Task: estimate the r2SCAN with HSE06 band edges result for the point defect P_O in polar orthorhombic HfO2 (Pca21) (site 4a (3 Hf, 1 O neighbours, ⟨d⟩ = 2.21 Å), growth regime that favours it most, Δμ(P) = -0.16 eV, Δμ(O) = -4.32 eV) (remark: not checked against measurements).
Answer: formation energy E_f of the defect with charge +3 for a Fermi level at the top of the valence band -4.18 eV, formation energy E_f of the defect with charge +2 for a Fermi level at the top of the valence band -1.04 eV, formation energy E_f of the defect with charge +1 for a Fermi level at the top of the valence band 1.31 eV, formation energy E_f of the defect with charge 0 for a Fermi level at the top of the valence band 4.51 eV, formation energy E_f of the defect with charge -1 for a Fermi level at the top of the valence band 7.77 eV and defect formation energy E^f for a mid-gap Fermi level 4.36 eV

Task: estimate the r2SCAN with HSE06 band edges result for the point defect Cr_Sc in ordered Sc0.125Al0.875N (Cm) (alloy with ordered site occupancies, growth conditions best suited to forming the defect, μ_Cr − μ_Cr(elemental) = 0 eV, μ_Sc − μ_Sc(elemental) = -2.56 eV) (remark: the host itself is unstable; the chemical potentials are unsure; an unsure finite-size correction; not checked against measurements).
Answer: formation energy E_f of the defect with charge +3 for a Fermi level at the top of the valence band -4.03 eV

Task: estimate the r2SCAN with HSE06 band edges result for the point defect Si_O in ordered Hf0.5Zr0.5O2 (P21) (ordered alloy structure, 2a position with a local environment of 2 Zr, 1 Hf and 1 O at distances averaging 2.21 Å, growth conditions minimizing the defect formation energy, μ − μ(element) = -0.02 eV for Si and -4.64 eV for O) (remark: an unsure finite-size correction; not checked against measurements).
Answer: formation energy E_f of the defect with charge +6 for a Fermi level at the top of the valence band -15.83 eV, formation energy E_f of the defect with charge +5 for a Fermi level at the top of the valence band -12.21 eV, formation energy E_f of the defect with charge +4 for a Fermi level at the top of the valence band -8.86 eV and defect formation energy E^f for a mid-gap Fermi level 1.29 eV

Task: estimate the r2SCAN with HSE06 band edges result for Cd on Si's site in beta-Si3N4 (P63/m) (in the growth that favours it most, with chemical potentials relative to the elements of 0 eV for Cd and -1.6 eV for Si) (remark: not converged with the cell's size; not checked against measurements).
Answer: formation energy E_f of the defect with charge +2 for a Fermi level at the top of the valence band 8.45 eV, formation energy E_f of the defect with charge -2 for a Fermi level at the top of the valence band 9.80 eV and defect formation energy E^f for a mid-gap Fermi level 4.04 eV

Q: What does r2SCAN with HSE06 band edges give for Zr on B's site in zinc-blende BP (F-43m) (in the growth that favours it most, with chemical potentials relative to the elements of -2.99 eV for Zr and -0.83 eV for B) (remark: not converged with the cell's size; the defect may not keep this charge in a larger cell; not checked against measurements)?
A: The formation energy E_f of the defect with charge +2 for a Fermi level at the top of the valence band is 6.33 eV.

Task: estimate the r2SCAN with HSE06 band edges result for the point defect F_i in YAl3N4 (Cm) (atomically ordered alloy, growth limit most favourable to defect formation, fluorine chemical potential of -5.03 eV measured from the element) (remark: a lower state may be missing; the guest may have taken a host atom's site; the host itself is unstable; the chemical potentials are unsure; not checked against measurements).
Answer: formation energy E_f of the defect with charge +2 for a Fermi level at the top of the valence band -0.15 eV and formation energy E_f of the defect with charge +1 for a Fermi level at the top of the valence band 0.86 eV

Task: estimate the r2SCAN with HSE06 band edges result for the point defect Ni_C in beta-SiC (dopant-favourable growth limit, (Δμ_Ni, Δμ_C) = (-0.63, -0.28) eV with respect to the elements) (remark: not checked against measurements).
Answer: formation energy E_f of the defect with charge +2 for a Fermi level at the top of the valence band 1.78 eV, formation energy E_f of the defect with charge 0 for a Fermi level at the top of the valence band 5.48 eV and formation energy E_f of the defect with charge -1 for a Fermi level at the top of the valence band 8.30 eV

Q: What does HSE06 give for the point defect Nb_C in diamond (C) (using elemental reference phases for the atomic chemical potentials) (remark: not converged with the cell's size; a hybrid suits this metal reservoir poorly; not checked against measurements)?
A: The formation energy E_f of the defect with charge -1 for a Fermi level at the top of the valence band is 16.91 eV.

Task: estimate the r2SCAN with HSE06 band edges result for the point defect Re_Si in α-quartz SiO2 (P3221) (dopant-favourable growth limit, (Δμ_Re, Δμ_Si) = (0, -4.13) eV with respect to the elements) (remark: not checked against measurements).
Answer: formation energy E_f of the defect with charge +1 for a Fermi level at the top of the valence band -0.27 eV, formation energy E_f of the defect with charge 0 for a Fermi level at the top of the valence band 3.63 eV, formation energy E_f of the defect with charge -1 for a Fermi level at the top of the valence band 9.44 eV, formation energy E_f of the defect with charge -2 for a Fermi level at the top of the valence band 15.93 eV and defect formation energy E^f for a mid-gap Fermi level 3.63 eV

Task: estimate the r2SCAN with HSE06 band edges result for the point defect Co_Be in bromellite (BeO) (dopant-favourable growth limit, (Δμ_Co, Δμ_Be) = (0, -3.52) eV with respect to the elements) (remark: not checked against measurements).
Answer: formation energy E_f of the defect with charge +2 for a Fermi level at the top of the valence band -1.52 eV, formation energy E_f of the defect with charge +1 for a Fermi level at the top of the valence band -0.94 eV, formation energy E_f of the defect with charge 0 for a Fermi level at the top of the valence band 1.40 eV, formation energy E_f of the defect with charge -1 for a Fermi level at the top of the valence band 7.84 eV, formation energy E_f of the defect with charge -2 for a Fermi level at the top of the valence band 16.38 eV and defect formation energy E^f for a mid-gap Fermi level 1.40 eV

Q: What does r2SCAN+rVV10 with HSE06 band edges give for the point defect Si_S in wurtzite CdS (dopant-favourable growth limit, (Δμ_Si, Δμ_S) = (0, -1.57) eV with respect to the elements) (remark: not checked against measurements)?
A: The formation energy E_f of the defect with charge +3 for a Fermi level at the top of the valence band is 0.35 eV, the formation energy E_f of the defect with charge +2 for a Fermi level at the top of the valence band is 0.94 eV, the formation energy E_f of the defect with charge +1 for a Fermi level at the top of the valence band is 1.94 eV, the formation energy E_f of the defect with charge 0 for a Fermi level at the top of the valence band is 2.95 eV, the formation energy E_f of the defect with charge -1 for a Fermi level at the top of the valence band is 4.46 eV and the formation energy E_f of the defect with charge -2 for a Fermi level at the top of the valence band is 6.69 eV.

Q: What does r2SCAN+rVV10 with HSE06 band edges give for the point defect Si_N in h-BN (P63/mmc) (dopant-favourable growth limit, (Δμ_Si, Δμ_N) = (0, -2.75) eV with respect to the elements) (remark: not converged with the cell's size; not checked against measurements)?
A: The formation energy E_f of the defect with charge +1 for a Fermi level at the top of the valence band is 4.47 eV, the formation energy E_f of the defect with charge -1 for a Fermi level at the top of the valence band is 9.48 eV and the formation energy E_f of the defect with charge -2 for a Fermi level at the top of the valence band is 15.04 eV.

Task: estimate the r2SCAN+rVV10 with HSE06 band edges result for the point defect Pt_W in 2H-WSe2 (P63/mmc) (dopant-favourable growth limit, (Δμ_Pt, Δμ_W) = (-1.33, -1.83) eV with respect to the elements) (remark: not converged with the cell's size; not checked against measurements).
Answer: formation energy E_f of the defect with charge +1 for a Fermi level at the top of the valence band 2.83 eV

Q: What does r2SCAN+rVV10 with HSE06 band edges give for the point defect Mg_Zn in ZnTe (dopant-favourable growth limit, (Δμ_Mg, Δμ_Zn) = (-0.99, 0) eV with respect to the elements) (remark: not checked against measurements)?
A: The formation energy E_f of the defect with charge 0 for a Fermi level at the top of the valence band is 0.15 eV and the defect formation energy E^f for a mid-gap Fermi level is 0.15 eV.

Task: estimate the r2SCAN with HSE06 band edges result for the point defect N_i in MgO (at the chemical-potential limit giving the lowest formation energy, Δμ(N) = -1.03 eV (elemental reference)) (remark: a lower state may be missing; an unsure finite-size correction; not checked against measurements).
Answer: formation energy E_f of the defect with charge +3 for a Fermi level at the top of the valence band 4.30 eV

Task: estimate the r2SCAN with HSE06 band edges result for the point defect Ni_Ge in zinc blende Ge0.5Si0.5 (F-43m) (dopant-favourable growth limit, (Δμ_Ni, Δμ_Ge) = (-1.05, 0) eV with respect to the elements) (remark: not checked against measurements).
Answer: formation energy E_f of the defect with charge 0 for a Fermi level at the top of the valence band 2.55 eV, formation energy E_f of the defect with charge -1 for a Fermi level at the top of the valence band 3.05 eV, formation energy E_f of the defect with charge -2 for a Fermi level at the top of the valence band 3.94 eV, formation energy E_f of the defect with charge -3 for a Fermi level at the top of the valence band 5.46 eV and defect formation energy E^f for a mid-gap Fermi level 2.50 eV

Task: estimate the HSE06 result for the point defect P_O in zircon-type HfSiO4 (using elemental reference phases for the atomic chemical potentials) (remark: an unsure finite-size correction; not checked against measurements).
Answer: formation energy E_f of the defect with charge +5 for a Fermi level at the top of the valence band -6.02 eV

Task: estimate the r2SCAN with HSE06 band edges result for interstitial W in α-Ga2O3 (R-3c) (in the growth that favours it most, with chemical potentials relative to the elements of 0 eV for W) (remark: a lower state may be missing; not checked against measurements).
Answer: formation energy E_f of the defect with charge +2 for a Fermi level at the top of the valence band -1.05 eV

Q: What does r2SCAN with HSE06 band edges + a hydrogenic model with r2SCAN's band mass give for Bi on Zn's site in Zn2SnO4 (P4122) (on the 4c site with 4 O neighbours at a mean 1.99 Å, in the growth that favours it most, with chemical potentials relative to the elements of 0 eV for Bi and -1.03 eV for Zn) (remark: not checked against measurements)?
A: The formation energy E_f of the defect with charge 0 for a Fermi level at the top of the valence band is 1.70 eV.

Q: What does r2SCAN+rVV10 with HSE06 band edges give for the point defect Be_Mo in 2H-MoS2 (P63/mmc) (dopant-favourable growth limit, (Δμ_Be, Δμ_Mo) = (-2.47, -2.97) eV with respect to the elements) (remark: not checked against measurements)?
A: The formation energy E_f of the defect with charge +1 for a Fermi level at the top of the valence band is 4.30 eV, the formation energy E_f of the defect with charge 0 for a Fermi level at the top of the valence band is 4.26 eV, the formation energy E_f of the defect with charge -1 for a Fermi level at the top of the valence band is 4.70 eV, the formation energy E_f of the defect with charge -2 for a Fermi level at the top of the valence band is 5.71 eV and the defect formation energy E^f for a mid-gap Fermi level is 3.96 eV.

Q: What does r2SCAN with HSE06 band edges give for the point defect Cr_Ge in α-quartz GeO2 (P3121) (dopant-favourable growth limit, (Δμ_Cr, Δμ_Ge) = (-4.49, -3.08) eV with respect to the elements) (remark: not checked against measurements)?
A: The formation energy E_f of the defect with charge +2 for a Fermi level at the top of the valence band is -2.86 eV, the formation energy E_f of the defect with charge +1 for a Fermi level at the top of the valence band is -1.47 eV, the formation energy E_f of the defect with charge 0 for a Fermi level at the top of the valence band is 1.12 eV, the formation energy E_f of the defect with charge -1 for a Fermi level at the top of the valence band is 6.08 eV and the defect formation energy E^f for a mid-gap Fermi level is 1.12 eV.

Q: What does r2SCAN with HSE06 band edges give for the point defect Co_i in alpha-AlF3 (R-3c) (at the chemical-potential limit giving the lowest formation energy, Δμ(Co) = 0 eV (elemental reference)) (remark: a lower state may be missing; not checked against measurements)?
A: The formation energy E_f of the defect with charge +1 for a Fermi level at the top of the valence band is -2.27 eV, the formation energy E_f of the defect with charge 0 for a Fermi level at the top of the valence band is 6.84 eV, the formation energy E_f of the defect with charge -1 for a Fermi level at the top of the valence band is 15.41 eV, the formation energy E_f of the defect with charge -2 for a Fermi level at the top of the valence band is 25.61 eV and the defect formation energy E^f for a mid-gap Fermi level is 2.99 eV.

Task: estimate the r2SCAN with HSE06 band edges result for the point defect Rh_Ga in GaN (dopant-favourable growth limit, (Δμ_Rh, Δμ_Ga) = (-1.24, -0.27) eV with respect to the elements) (remark: not checked against measurements).
Answer: formation energy E_f of the defect with charge +2 for a Fermi level at the top of the valence band 3.12 eV, formation energy E_f of the defect with charge +1 for a Fermi level at the top of the valence band 4.18 eV, formation energy E_f of the defect with charge 0 for a Fermi level at the top of the valence band 5.83 eV, formation energy E_f of the defect with charge -1 for a Fermi level at the top of the valence band 8.06 eV, formation energy E_f of the defect with charge -2 for a Fermi level at the top of the valence band 11.90 eV and defect formation energy E^f for a mid-gap Fermi level 5.79 eV

Task: estimate the r2SCAN+rVV10 with HSE06 band edges result for the point defect Hf_Mo in 2H-MoSe2 (dopant-favourable growth limit, (Δμ_Hf, Δμ_Mo) = (-2.36, 0) eV with respect to the elements) (remark: not checked against measurements).
Answer: formation energy E_f of the defect with charge -1 for a Fermi level at the top of the valence band 1.95 eV, formation energy E_f of the defect with charge -2 for a Fermi level at the top of the valence band 2.68 eV and defect formation energy E^f for a mid-gap Fermi level 1.26 eV

Task: estimate the r2SCAN with HSE06 band edges + a hydrogenic model with r2SCAN's band mass result for the point defect Zn_i in tetragonal BaTiO3 (at the chemical-potential limit giving the lowest formation energy, Δμ(Zn) = 0 eV (elemental reference)) (remark: the perfect host is probably unstable at 0 K; a lower state may be missing; not checked against measurements).
Answer: formation energy E_f of the defect with charge +1 for a Fermi level at the top of the valence band 1.44 eV and formation energy E_f of the defect with charge 0 for a Fermi level at the top of the valence band 4.75 eV

Task: estimate the HSE06 result for interstitial B in Si2ON2 (Cmc21) (with the pure elements as reservoirs) (remark: a lower state may be missing; not checked against measurements).
Answer: formation energy E_f of the defect with charge -1 for a Fermi level at the top of the valence band 7.90 eV, formation energy E_f of the defect with charge -2 for a Fermi level at the top of the valence band 13.24 eV and formation energy E_f of the defect with charge -3 for a Fermi level at the top of the valence band 19.17 eV

Task: estimate the r2SCAN with HSE06 band edges result for the point defect Ge_Ga in CuAu-ordered Ga0.5Al0.5As (P-4m2) (alloy with ordered site occupancies, growth conditions best suited to forming the defect, μ_Ge − μ_Ge(elemental) = 0 eV, μ_Ga − μ_Ga(elemental) = -0.79 eV) (remark: not checked against measurements).
Answer: formation energy E_f of the defect with charge +1 for a Fermi level at the top of the valence band -0.52 eV, formation energy E_f of the defect with charge -1 for a Fermi level at the top of the valence band 2.94 eV and defect formation energy E^f for a mid-gap Fermi level 0.41 eV

Q: What does r2SCAN with HSE06 band edges give for the point defect Ar_i in ordered In0.125Al0.875N (Cm) (atomically ordered alloy, growth limit most favourable to defect formation, argon chemical potential of 0 eV measured from the element) (remark: a lower state may be missing; not converged with the cell's size; not checked against measurements)?
A: The formation energy E_f of the defect with charge -1 for a Fermi level at the top of the valence band is 14.45 eV.

Task: estimate the r2SCAN with HSE06 band edges result for the point defect Re_Zr in tetragonal ZrO2 (dopant-favourable growth limit, (Δμ_Re, Δμ_Zr) = (0, -6.23) eV with respect to the elements) (remark: not checked against measurements).
Answer: formation energy E_f of the defect with charge +3 for a Fermi level at the top of the valence band -6.57 eV, formation energy E_f of the defect with charge +2 for a Fermi level at the top of the valence band -4.38 eV, formation energy E_f of the defect with charge +1 for a Fermi level at the top of the valence band -1.77 eV, formation energy E_f of the defect with charge 0 for a Fermi level at the top of the valence band 2.12 eV, formation energy E_f of the defect with charge -1 for a Fermi level at the top of the valence band 6.52 eV and defect formation energy E^f for a mid-gap Fermi level 1.09 eV

Task: estimate the r2SCAN+rVV10 with HSE06 band edges result for the point defect H_Se in As2Se3 (C2/m) (4i Wyckoff site, 3 As neighbours, mean distance 2.64 Å, most favourable growth conditions, Δμ_H = -0.71 eV and Δμ_Se = -0.2 eV relative to the elemental phases) (remark: not checked against measurements).
Answer: formation energy E_f of the defect with charge +1 for a Fermi level at the top of the valence band 0.83 eV, formation energy E_f of the defect with charge -1 for a Fermi level at the top of the valence band 2.01 eV and defect formation energy E^f for a mid-gap Fermi level 1.36 eV

Task: estimate the r2SCAN+rVV10 with HSE06 band edges result for Re on Sn's site in α-SnO (P4/nmm) (in the growth that favours it most, with chemical potentials relative to the elements of 0 eV for Re and 0 eV for Sn) (remark: an unsure finite-size correction; not checked against measurements).
Answer: formation energy E_f of the defect with charge +1 for a Fermi level at the top of the valence band 3.65 eV, formation energy E_f of the defect with charge 0 for a Fermi level at the top of the valence band 3.68 eV, formation energy E_f of the defect with charge -1 for a Fermi level at the top of the valence band 4.76 eV and defect formation energy E^f for a mid-gap Fermi level 3.68 eV

Task: estimate the r2SCAN with HSE06 band edges + a hydrogenic model with r2SCAN's band mass result for the point defect Pt_i in rutile SnO2 (P42/mnm) (at the chemical-potential limit giving the lowest formation energy, Δμ(Pt) = 0 eV (elemental reference)) (remark: a lower state may be missing; not checked against measurements).
Answer: formation energy E_f of the defect with charge +1 for a Fermi level at the top of the valence band 3.16 eV and formation energy E_f of the defect with charge 0 for a Fermi level at the top of the valence band 5.99 eV